Simulation summary

formula	case	functional	remark	result
amorphous SiO<sub>2</sub> film surface with an areal OH density of 4.1/nm²	reaction Ru(chd)(CO)3 → Ru(chd)(CO)2* + CO (Ru(chd)(CO)3 = tricarbonyl(1,3-cyclohexadiene)ruthenium) at a full inhibitor layer of trimethoxy(propyl)silane (bound by Si(nPr)(OMe)3 + H* → SiC5H13O2* + CH4O; 2.8 per nm²), A = 1.45 nm² per cell	HSE06-D3(BJ)//r²SCAN+rVV10	not checked against measurements; from a constrained structure, not a true saddle; one patch of a glass that a learned potential made; the slab has a lower form	ΔE<sub>TS</sub> (vs. separated reactants) 3.82 eV; barrier height measured from the adsorbed state 4.42 eV; shift of the transition-state energy by the inhibitor, inhibited less uninhibited surface, each at its best site 3.03 eV
clean (111) surface of copper	reaction Ru(tmm)(CO)3 → Ru(CO)3* + tmm* (Ru(tmm)(CO)3 = tricarbonyl(trimethylenemethane)ruthenium) at a full inhibitor layer of 1-octanethiol (bound by OctSH → C8H17S* + ½ H2; 6.1 per nm²), A = 1.48 nm² per cell	rev-vdW-DF2//r²SCAN+rVV10	not checked against measurements; from a constrained structure, not a true saddle; the inhibitors move aside, over an unknown barrier	ΔE<sub>TS</sub> (vs. separated reactants) 8.65 eV; barrier height measured from the adsorbed state 8.93 eV; shift of the transition-state energy by the inhibitor, inhibited less uninhibited surface, each at its best site 8.66 eV
a-Si<sub>3</sub>N<sub>4</sub> with an areal density of 4.3 per nm² for NH<sub>2</sub> and 4.3 per nm² for NH	reaction [C5H7O2]* + RuCpEt(CO)2 → [C5H7O2]Ru(C5H5)Et(CO)* + CO (RuCpEt(CO)2 = dicarbonyl(cyclopentadienyl)(ethyl)ruthenium) at a full inhibitor layer of acetylacetone (enol) (bound by Hacac + NH2* → C5H7O2* + NH3; 3.4 per nm²), less one molecule per cell,, A = 1.16 nm² per cell	optB88-vdW//r²SCAN+rVV10	not checked against measurements; an unconfirmed saddle; its edge-sharing tetrahedra may be unusually reactive; one patch of a glass that a learned potential made; the slab has a lower form	ΔE<sub>TS</sub> (vs. separated reactants) 1.33 eV; barrier height measured from the adsorbed state 2.48 eV
hydroxylated m-ZrO<sub>2</sub>(-111) surface (4.5 bridging OH/nm²)	reaction O-H* + Ru(tmm)(CO)3 → O-Ru(CO)3(tmm·H)* (Ru(tmm)(CO)3 = tricarbonyl(trimethylenemethane)ruthenium) at a full inhibitor layer of trimethoxy(propyl)silane (bound by Si(nPr)(OMe)3 + H* → SiC5H13O2* + CH4O; 2.3 per nm²), A = 1.33 nm² per cell	HSE06-D3(BJ)//r²SCAN+rVV10	not checked against measurements; from a constrained structure, not a true saddle	ΔE<sub>TS</sub> (vs. separated reactants) 3.22 eV; barrier height measured from the adsorbed state 3.81 eV; shift of the transition-state energy by the inhibitor, inhibited less uninhibited surface, each at its best site 3.04 eV
Cu<sub>2</sub>O(100) with 5.6 bridging OH/nm² (model of native copper oxide)	reaction [C4H9O3P]H* + Ru(EtCp)2 → [C4H9O3P]Ru(EtCp)* + EtCpH (Ru(EtCp)2 = bis(ethylcyclopentadienyl)ruthenium) at a full inhibitor layer of butylphosphonic acid (bound by BuPO3H2 + OH* → PC4H10O3* + H2O; 5.6 per nm²), A = 1.43 nm² per cell	rev-vdW-DF2//r²SCAN+rVV10	not checked against measurements; a surface atom is drawn up, over an unknown barrier; from a constrained structure, not a true saddle	ΔE<sub>TS</sub> (vs. separated reactants) 8.03 eV
amorphous Al<sub>2</sub>O<sub>3</sub> film surface with an areal OH density of 7.2/nm²	reaction O-H* + MoCl5 → O-MoCl4* + HCl at a full inhibitor layer of acetic acid (bound by AcOH + OH* → C2H3O2* + H2O; 5.4 per nm²), less one molecule per cell,, A = 1.11 nm² per cell	HSE06-D3(BJ)//r²SCAN+rVV10	not checked against measurements; a surface atom is drawn up, over an unknown barrier; one patch of a glass that a learned potential made; the reference layer relaxed to a lower form; the slab has a lower form; the top may be a constrained point on the way into the layer	ΔE<sub>TS</sub> (vs. separated reactants) 1.14 eV; shift of the transition-state energy by the inhibitor, inhibited less uninhibited surface, each at its best site 2.58 eV
methyl-terminated OSG (SiCOH) with Me/Si = 1.0 (Si<sub>22</sub>C<sub>22</sub>O<sub>33</sub>H<sub>66</sub> cell)	reaction Si-O + H2 → Si-H + H-O of one molecule with one Si-O bond, representative scissile bond of 1.64 Å, attacked Si center bearing 2 O and 2 C, departing O 2-fold coordinated by Si with a bond angle of 149°	r²SCAN on r²SCAN+rVV10 geometries	barely checked against measurements; the glass is a bond-switching model; probably about 0.2 eV too low, to judge by coupled cluster on molecules	E<sub>TS</sub> (vs. free gas + empty glass) 2.81 eV; activation energy E<sub>a</sub> from the lowest-energy pre-reaction state at the bond 2.69 eV
amorphous SiCN:H with a hydrogen content of 39 at.% (simulation cell Si<sub>36</sub>N<sub>22</sub>C<sub>28</sub>H<sub>54</sub>)	reaction Si-H + NH3 → Si-NH2 + H2 of one molecule with one Si-H bond, one representative scissile bond of 1.47 Å, first coordination shells: 1 H and 3 N around the attacked Si, 1 Si around the leaving H	PBE0-D3(BJ) on r²SCAN+rVV10 geometries	barely checked against measurements; the glass is a bond-switching model; probably about 0.2 eV too low, to judge by coupled cluster on molecules	E<sub>TS</sub> (vs. free gas + empty glass) 1.78 eV; activation energy E<sub>a</sub> from the lowest-energy pre-reaction state at the bond 2.22 eV
clean (100) surface of TiN	reaction [C4H10O3Si]H* + MoCl5 → [C4H10O3Si]MoCl4* + HCl at a full inhibitor layer of butyltrihydroxysilane (bound by Si(nBu)(OH)3 → SiC4H11O3* + ½ H2; 5.6 per nm²), less one molecule per cell,, A = 1.78 nm² per cell	r²SCAN+rVV10	not checked against measurements	ΔE<sub>TS</sub> (vs. separated reactants) -0.43 eV; ΔE<sub>r</sub> for forming the adsorbed products from the non-interacting reactants -0.75 eV; reaction energy between isolated reactants and isolated products -0.36 eV
bare Ru(0001)	reaction AlH3(NMe3) → AlH2(NMe3)* + H* (AlH3(NMe3) = trihydrido(trimethylamine)aluminium) at a full inhibitor layer of aniline (bound by aniline → C6H6N* + ½ H2; 1.9 per nm²), less one molecule per cell,, 1.57 nm² cell	r²SCAN+rVV10	not checked against measurements	ΔE<sub>TS</sub> (vs. separated reactants) -4.20 eV; barrier height measured from the adsorbed state 0.11 eV; shift of the transition-state energy by the inhibitor, inhibited less uninhibited surface, each at its best site 0.38 eV; ΔE<sub>r</sub> for forming the adsorbed products from the non-interacting reactants -4.25 eV
clean (110) surface of tungsten	reaction WCl5 → WCl4* + Cl* at a full inhibitor layer of acetic acid (bound by AcOH → C2H3O2* + ½ H2; 7.4 per nm²), A = 1.48 nm² per cell	rev-vdW-DF2//r²SCAN+rVV10	not checked against measurements; from a constrained structure, not a true saddle	ΔE<sub>TS</sub> (vs. separated reactants) 4.30 eV
amorphous As2Se3	reaction As-Se + H2O → As-OH + H-Se of one molecule with one As-Se bond, at one 2.4 Å bond picked as typical, with the attacked As bonded to 3 Se, and the leaving Se to 1 Se and 1 As at an angle of 97° to the bond	r²SCAN+rVV10	barely checked against measurements; a learned potential made the glass; probably about 0.2 eV too low, to judge by coupled cluster on molecules	E<sub>TS</sub> (vs. free gas + empty glass) 1.22 eV; activation energy E<sub>a</sub> from the lowest-energy pre-reaction state at the bond 1.75 eV
organosilicate glass (SiCOH) with CH3/Si = 2/3 (Si<sub>27</sub>C<sub>18</sub>O<sub>45</sub>H<sub>54</sub> model)	reaction Si-O + HBr → Si-Br + H-O of one molecule with one Si-O bond, one site selected for low final-state energy, d(Si–O) = 1.64 Å, ∠Si–O–Si = 134°, attacked Si with 3 O and 1 C neighbors, leaving O with 2 Si	rev-vdW-DF2 on r²SCAN+rVV10 geometries	barely checked against measurements; the glass is a bond-switching model; probably about 0.2 eV too low, to judge by coupled cluster on molecules	E<sub>TS</sub> (vs. free gas + empty glass) 1.16 eV; activation energy E<sub>a</sub> from the lowest-energy pre-reaction state at the bond 1.22 eV
Si<sub>2</sub>N<sub>2</sub>O in non-crystalline form	reaction Si-O + NH3 → Si-NH2 + H-O of one molecule with one Si-O bond, representative scissile bond of 1.61 Å, attacked Si center bearing 3 O and 1 N, departing O 2-fold coordinated by Si with a bond angle of 122°	r²SCAN on r²SCAN+rVV10 geometries	barely checked against measurements; a learned potential made the glass; probably about 0.2 eV too low, to judge by coupled cluster on molecules; the attacked bond doesn't fully break	E<sub>TS</sub> (vs. free gas + empty glass) 3.29 eV
amorphous HfO2 with 6.7 OH per nm²	reaction O-H* + Hf(NMe2)4 → O-Hf(NMe2)3* + HNMe2 (Hf(NMe2)4 = tetrakis(dimethylamido)hafnium) at a full inhibitor layer of methoxytrimethylsilane (bound by SiMe3(OMe) + H* → SiC3H9* + CH4O; 2.5 per nm²), 1.19 nm² cell	rev-vdW-DF2//r²SCAN+rVV10	not checked against measurements; a surface atom is drawn up, over an unknown barrier; one patch of a glass that a learned potential made; the top may be a constrained point on the way into the layer	ΔE<sub>TS</sub> (vs. separated reactants) 0.90 eV; barrier height measured from the adsorbed state 1.60 eV; shift of the transition-state energy by the inhibitor, inhibited less uninhibited surface, each at its best site 2.57 eV
clean (0001) surface of cobalt	reaction MoO2Cl2 → MoO2Cl* + Cl* at a full inhibitor layer of 3-hexyne (bound by hexyne → C6H9* + ½ H2; 3.4 per nm²), less one molecule per cell,, A = 1.47 nm² per cell	optB88-vdW//r²SCAN+rVV10	not checked against measurements; from a constrained structure, not a true saddle; the reference layer relaxed to a lower form	ΔE<sub>TS</sub> (vs. separated reactants) -2.45 eV
amorphous TiO<sub>2</sub> film surface with an areal OH density of 4.1/nm²	reaction O-[C4H12NSi]* + TiCl4 → O-TiCl3* + [C4H12NSi]Cl* at a full inhibitor layer of bis(dimethylamino)dimethylsilane (bound by SiMe2(NMe2)2 + H* → SiC4H12N* + C2H7N; 2.0 per nm²), less one molecule per cell,, A = 1.46 nm² per cell	HSE06-D3(BJ)//r²SCAN+rVV10	not checked against measurements; one patch of a glass that a learned potential made	ΔE<sub>TS</sub> (vs. separated reactants) -0.23 eV; barrier height measured from the adsorbed state 1.02 eV; ΔE<sub>r</sub> for forming the adsorbed products from the non-interacting reactants -1.10 eV
borophosphosilicate glass with three B and two P to 14 Si (modelled as Si28B6P4O75)	reaction P-O + H2 → P-H + H-O of one molecule with one P-O bond, at one 1.56 Å bond picked for a low transition state, with the attacked P bonded to 4 O, and the leaving O to 1 P and 1 Si at an angle of 152° to the bond	rev-vdW-DF2 on r²SCAN+rVV10 geometries	barely checked against measurements; the glass is a bond-switching model; other bonds change too; probably about 0.2 eV too low, to judge by coupled cluster on molecules; the highest of 3 saddles; the H passes by way of another atom; a higher saddle may lie on the way	E<sub>TS</sub> (vs. free gas + empty glass) 1.64 eV; activation energy E<sub>a</sub> from the lowest-energy pre-reaction state at the bond 1.27 eV
ZrSiO<sub>4</sub> in non-crystalline form	reaction Si-O + H2O → Si-OH + H-O of one molecule with one Si-O bond, at one 1.64 Å bond of the attacked SiO4 unit, selected for low transition-state energy, the leaving O bound to 1 Si and 2 Zr at 100° and 137° from the bond	r²SCAN on r²SCAN+rVV10 geometries	barely checked against measurements; a learned potential made the glass; other bonds change too; probably about 0.2 eV too low, to judge by coupled cluster on molecules; the search is unsure in glasses with a metal; the highest of 2 saddles; the attacked bond doesn't fully break	E<sub>TS</sub> (vs. free gas + empty glass) 0.23 eV
hydrogenated amorphous silicon carbide (SiC:H) with 42% H (modelled as Si40C44H60)	reaction Si-C + H2O → Si-OH + H-C of one molecule with one Si-C bond, at one 1.88 Å bond picked as typical, with the attacked Si bonded to 4 C, and the leaving C to 2 H and 2 Si at angles of 107°, 108° and 111° to the bond	PBE0-D3(BJ) on r²SCAN+rVV10 geometries	barely checked against measurements; the glass is a bond-switching model; probably about 0.2 eV too low, to judge by coupled cluster on molecules	E<sub>TS</sub> (vs. free gas + empty glass) 2.62 eV; activation energy E<sub>a</sub> from the lowest-energy pre-reaction state at the bond 3.00 eV
amorphous SiN:H containing 20 at.% hydrogen (modeled as Si<sub>44</sub>N<sub>62</sub>H<sub>26</sub>)	reaction Si-H + NH3 → Si-NH2 + H2 of one molecule with one Si-H bond, one 1.48 Å bond chosen for a low-energy saddle point, first shell of the attacked Si: H at 1.48 Å and N at 1.72, 1.73 and 1.75 Å, first shell of the leaving H: 1 Si	r²SCAN+rVV10	barely checked against measurements; the glass is a bond-switching model; probably about 0.2 eV too low, to judge by coupled cluster on molecules; the highest of 2 saddles	E<sub>TS</sub> (vs. free gas + empty glass) 0.92 eV; activation energy E<sub>a</sub> from the lowest-energy pre-reaction state at the bond 0.65 eV
borosilicate glass with an atomic ratio B:Si = 4:15 (modeled as Si<sub>30</sub>B<sub>8</sub>O<sub>72</sub>)	reaction B-O + NH3 → B-NH2 + H-O of one molecule with one B-O bond, average of 3 typical bonds	PBE0-D3(BJ) on r²SCAN+rVV10 geometries	barely checked against measurements; the glass is a bond-switching model; probably about 0.2 eV too low, to judge by coupled cluster on molecules	E<sub>TS</sub> (vs. free gas + empty glass) 0.79 eV
Si<sub>4</sub>O<sub>5</sub>N<sub>2</sub> in non-crystalline form	reaction Si-O + H2O → Si-OH + H-O of one molecule with one Si-O bond, representative scissile bond of 1.62 Å, attacked Si center bearing 3 O and 1 N, departing O 2-fold coordinated by Si with a bond angle of 124°	rev-vdW-DF2 on r²SCAN+rVV10 geometries	barely checked against measurements; a learned potential made the glass; probably about 0.2 eV too low, to judge by coupled cluster on molecules; the attacked bond doesn't fully break; a higher saddle may lie on the way	E<sub>TS</sub> (vs. free gas + empty glass) 1.31 eV; activation energy E<sub>a</sub> from the lowest-energy pre-reaction state at the bond 1.77 eV